DFT results

## Mg₂Sb₃(BF₄)₄F₉ in P3
r²SCAN+rVV10 results
formation enthalpy: -3.00 eV per atom